We ran ωB97X-D3(BJ) on gaseous SbHBr2⁺ (doublet, rearranged, cation of: dibromohydridoantimony) and found that its lowest integrated spin density on a single Br atom (Hirshfeld partitioning) is 0.03 and its maximum Hirshfeld spin population on a single Br atom is 0.12.
When gaseous IrOBr4 (name: tetrabromooxoiridium) is calculated with ωB97X-D3(BJ), the lowest integrated spin density on a single Br atom (Hirshfeld partitioning) is -0.03 and the maximum Hirshfeld spin population on a single Br atom is 0.07.
When gaseous RuOBr4⁺ (doublet, rearranged, cation of: tetrabromooxoruthenium) is calculated with ωB97X-D3(BJ), the lowest integrated spin density on a single Br atom (Hirshfeld partitioning) is 0.00 and the maximum Hirshfeld spin population on a single Br atom is 0.18.
When gaseous GeFBr3⁺ (doublet, cation of: tribromofluorogermane) is calculated with ωB97X-D3(BJ), the lowest integrated spin density on a single Br atom (Hirshfeld partitioning) is -0.01 and the maximum Hirshfeld spin population on a single Br atom is 0.50.
We ran ωB97X-D3(BJ) on gaseous MoClBr4⁻ (triplet, anion of: tetrabromochloromolybdenum) and found that its lowest integrated spin density on a single Br atom (Hirshfeld partitioning) is 0.04 and its maximum Hirshfeld spin population on a single Br atom is 0.11.
We ran ωB97X-D3(BJ) on gaseous NbOBr3⁺ (doublet, cation of: tribromooxoniobium) and found that its lowest integrated spin density on a single Br atom (Hirshfeld partitioning) is 0.01 and its maximum Hirshfeld spin population on a single Br atom is 0.51.
When gaseous CF2BrCF2Br⁻ (doublet, anion of: 1,2-dibromotetrafluoroethane) is calculated with ωB97X-D3(BJ), the lowest integrated spin density on a single Br atom (Hirshfeld partitioning) is 0.13, the maximum Hirshfeld spin population on a single Br atom is 0.31, the lowest integrated spin density on a single C atom (Hirshfeld partitioning) is 0.06, the maximum Hirshfeld spin population on a single C atom is 0.41, the lowest integrated spin density on a single F atom (Hirshfeld partitioning) is 0.00 and the maximum Hirshfeld spin population on a single F atom is 0.04.
When gaseous MoOBr3 (name: tribromooxomolybdenum) is calculated with ωB97X-D3(BJ), the lowest integrated spin density on a single Br atom (Hirshfeld partitioning) is 0.07 and the maximum Hirshfeld spin population on a single Br atom is 0.12.